## Nb3Co2RuSi3 in P3m1
GGA-PBEsol results
ΔEf: -0.33 eV/atom

## Cu2ZnZrSe4 in I-42m
GGA-PBEsol results
ΔEf: -0.59 eV/atom

## scandium tin carbide Sc3SnC2 in P6_3/mmc
SevenNet-l3i5 (machine-learned potential) results
ΔEf: -0.58 eV/atom

## MgZrIn intermetallic in P4/nmm
r2SCAN meta-GGA results
ΔEf: -0.17 eV/atom

## CoCuAl intermetallic in F-43m
PET-OMat-S (machine-learned potential) results
ΔEf: 0.20 eV/atom

## Re2Nb2Se5Te3 in P3m1
PET-OMat-S (machine-learned potential) results
remark: doubtful: it includes the strain energy of another functional's geometry
ΔEf: -0.34 eV/atom

## Ga3Ca3Si2SbO14 in P321
PBEsol+D3 results
remark: doubtful: it includes the strain energy of another functional's geometry
ΔEf: -2.57 eV/atom

## Mg2Sn2HgTe5 in Cm
PET-OMAD-S (machine-learned potential) results
ΔEf: -0.45 eV/atom

## Hf2MnNi2 intermetallic in Immm
r2SCAN meta-GGA results
ΔEf: -0.37 eV/atom

## ordered WS0.5Se1.5 in Pmm2
rVV10 results
ΔEf: -0.57 eV/atom

## Ga6InN4As3 in R3m
PET-OMat-S (machine-learned potential) results
ΔEf: -0.08 eV/atom

## CdFe3O4 in R-3m
GGA-PBEsol results
ΔEf: -0.77 eV/atom

## PtZn intermetallic in Pmmn
vdW-DF-cx results
remark: doubtful: it includes the strain energy of another functional's geometry
ΔEf: -0.42 eV/atom

## VCrCo6 intermetallic in P-6m2
rVV10 results
ΔEf: -0.09 eV/atom

## Ni2PdIn4 in R-3m
GGA-PBEsol results
ΔEf: -0.15 eV/atom

## VRe7 intermetallic in P4/mmm
PET-OMat-S (machine-learned potential) results
ΔEf: 0.12 eV/atom

## YAu3Si2 in P6/mmm
GGA-PBEsol results
ΔEf: -0.31 eV/atom

## NbSn in R-3m
RPA@r2SCAN results
ΔEf: 0.01 eV/atom

## GaBSb2 in R3m
PET-OMat-S (machine-learned potential) results
ΔEf: 0.29 eV/atom

## cesium sodium vanadium selenide CsNa2VSe4 in I-42m
HSE06 hybrid DFT results
ΔEf: -1.08 eV/atom

## rubidium barium chloride RbBaCl3 in R-3
HSE06 hybrid DFT results
ΔEf: -2.44 eV/atom

## Ni2CuIn2 in P3m1
r2SCAN meta-GGA results
remark: doubtful: it includes the strain energy of another functional's geometry
ΔEf: -0.07 eV/atom

## In6S4Se2Te3 in Cm
r2SCAN+D3(BJ) results
remark: doubtful: it includes the strain energy of another functional's geometry
ΔEf: -0.59 eV/atom

## Co4STe3 in P4mm
vdW-DF-cx results
remark: doubtful: it includes the strain energy of another functional's geometry
ΔEf: -0.08 eV/atom